Calculated properties

Q: What does HSEsol give for Ti2Cl3I3 in Pm?
A: The maximum spin magnetic moment on a single atom is 0.000 Bohr magnetons.

Task: estimate the r2SCAN result for substitutional indium on the zinc site (next to 3 S and 1 Se) in ordered ZnS₀.₅Se₀.₅ in R3m, rhombohedral (1/14 substitution).
Answer: maximum spin magnetic moment on a single atom 0.247 Bohr magnetons